DFT results

| Formula | Symmetry | experiment | Method | Result |
|---|---|---|---|---|
| orthorhombic ordered Si0.5Ge0.5 | Imm2 | Si0.5Ge0.5 (alloy, amorphous): optical gap = 1.43 eV (film, hydrogenated a-Si,Ge:H, about 50 at.% Ge, magnetron sputtered, Tauc plot) | GFN1-xTB (tight binding) | computed widest gap near the Fermi level 0.283 eV; computed gap between filled and empty levels 0.283 eV |
| rhombohedral barium titanate | - | BaTiO3 (perovskite, P4mm): band gap = 3.3 eV (approximate) | HSE06 | computed band gap 3.74 eV |
| orthorhombic Ca2 F6 Mg2 O1 | Pmmn | - | LDA | energy of formation -3.69 eV/atom |
| cubic Al1 B3 P4 | P-43m | - | LDA | birefringence (extraordinary less ordinary index) 0.000 |